DFT results

Calculations on rhombohedral GeSbTe3 in No. 160 (+1.5% isotropic strain within the (0001) plane) with r2SCAN+rVV10 yield an ε_⊥ (normal to the (0001) plane) of -1.528 %. With r2SCAN meta-GGA, we obtain for Ba2CoZnO2S2 in P3m1 (+2.4% biaxial strain in the (0001) plane) an ε_⊥ (normal to the (0001) plane) of -2.165 %. With r2SCAN meta-GGA, we obtain for trigonal Ni2Ag2In5Bi in No. 156 (+3% isotropic strain within the (0001) plane) an ε_⊥ (normal to the (0001) plane) of -3.741 %. Calculations on trigonal Lu3PBi2 in No. 164 (-0.75% isotropic strain within the (0001) plane) with r2SCAN meta-GGA yield an ε_⊥ (normal to the (0001) plane) of 0.589 %. With r2SCAN meta-GGA, we obtain for hexagonal Fe6BSi2 in No. 189 (+3% isotropic strain within the (0001) plane) an ε_⊥ (normal to the (0001) plane) of -3.374 %. Calculations on CrP2Se6 in R3 (+3% biaxial strain in the (0001) plane) with r2SCAN+rVV10 yield an ε_⊥ (normal to the (0001) plane) of -1.218 %. With GGA-PBEsol, we obtain for hexagonal UCoAl in No. 189 (+1.5% isotropic strain within the (0001) plane) an ε_⊥ (normal to the (0001) plane) of -1.409 %. Calculations on trigonal TiMo3S6Te2 in No. 156 (+1.6% isotropic strain within the (0001) plane) with r2SCAN+D3(BJ) yield an ε_⊥ (normal to the (0001) plane) of -0.727 %. With r2SCAN meta-GGA, we obtain for trigonal Sr3Mg2Ag2Bi4 in No. 164 (+2.4% isotropic strain within the (0001) plane) an ε_⊥ (normal to the (0001) plane) of -1.603 %. Calculations on trigonal CsPbInCl6 in No. 149 (+0.75% isotropic strain within the (0001) plane) with HSE06 hybrid DFT yield an ε_⊥ (normal to the (0001) plane) of -1.085 %. With r2SCAN meta-GGA, we obtain for InGaP2 in P3m1 (+0.75% biaxial strain in the (0001) plane) an ε_⊥ (normal to the (0001) plane) of -0.315 %. Calculations on rhombohedral C4F6 in No. 166 (+2% isotropic strain within the (0001) plane) with HSE06+D3 yield an ε_⊥ (normal to the (0001) plane) of -0.056 %.